Computed values

## clean (0001) surface of ruthenium, full inhibitor layer of thiophene (bound by thiophene → C4H4S*), A = 1.57 nm², θ = 2.5 molecules nm⁻²
r²SCAN+rVV10 results
remark: a denser layer of further products may form
mean interatomic distance of the C-Ru bonds to the surface: 2.15 angstrom
mean interatomic distance of the S-Ru bonds to the surface: 2.39 angstrom
mean Bader charge of the largest adsorbed fragment of a molecule: -0.89 e
difference in cell dipole moment, inhibited minus uninhibited surface (positive if its positive end points outward): 1.15 e Å